Q: What does RPBE//rev-vdW-DF2 give for H2 adsorbed on N(CH3)2-precovered Mo(110) with 4.5 N(CH3)2 per nm² (1.12 nm² cell) (remark: the same calculation in rev-vdW-DF2 missed its lab check on clean surfaces; it may split as it lands)?
A: The energy of adsorption (negative = exothermic) is 0.02 eV.

Task: estimate the r2SCAN+rVV10 result for Sn(NMe2)4 adsorbed on bare Cu(111) (coverage 0.67 per nm², intact) (remark: this method missed its lab check; partly dissociated, with a bond stretched by over 18%; at best metastable, as a reacted form is lower in r2SCAN+rVV10).
Answer: adsorption energy, defined as E(adsorbate/surface) − E(surface) − E(free adsorbate) -2.51 eV

Q: What does r2SCAN+rVV10 give for Cl2 adsorbed on bare MgO(100) (coverage 0.71 per nm², intact) (remark: not checked against measurements)?
A: The adsorption energy, defined as E(adsorbate/surface) − E(surface) − E(free adsorbate) is -0.75 eV.

Q: What does r2SCAN+rVV10//rev-vdW-DF2 give for SiF2I2 adsorbed on Si-terminated Mo3Si(110) (remark: the same calculation in rev-vdW-DF2 missed its lab check; some starts fell apart, so it may be short-lived)?
A: The energy of adsorption (negative = exothermic) is -1.65 eV and the E_form using HF, SiH4, HI and H2 gases as references is -5.64 eV.

Q: What does ωB97M-V//r2SCAN+rVV10 give for NO on the hydroxylated (0001) surface of hexagonal La2O3 carrying 10.0 OH groups per nm² (coverage 0.83 per nm², intact) (remark: not checked against measurements; one of several forms of this termination; the surface is metastable, as it has a lower form)?
A: The adsorption energy, defined as E(adsorbate/surface) − E(surface) − E(free adsorbate) is -0.24 eV.

Q: What does rev-vdW-DF2//r2SCAN+rVV10 give for atomic S adsorbed on fluorinated α-Al2O3(0001), with 15.3 bridging F per nm² (coverage 0.73 per nm²) (remark: not checked against measurements)?
A: The adsorption energy, defined as E(adsorbate/surface) − E(surface) − E(free adsorbate) is -0.12 eV.

Q: What does ωB97M-V//r2SCAN+rVV10 give for Ta(NtBu)(NEt2)3 adsorbed on bare Si(100), with buckled dimers (p(2×2)) (coverage 0.42 per nm², intact) (remark: the same calculation in r2SCAN+rVV10 missed its lab check; at best metastable, as a reacted form is lower in r2SCAN+rVV10)?
A: The adsorption energy, defined as E(adsorbate/surface) − E(surface) − E(free adsorbate) is -3.85 eV.

Q: What does r2SCAN+rVV10 give for HfCl4 on the (101) face of low-cristobalite SiO2 bearing 4.9 single silanol groups per nm² (coverage 0.61 per nm², intact) (remark: this method missed its lab check)?
A: The adsorption energy, defined as E(adsorbate/surface) − E(surface) − E(free adsorbate) is -1.16 eV.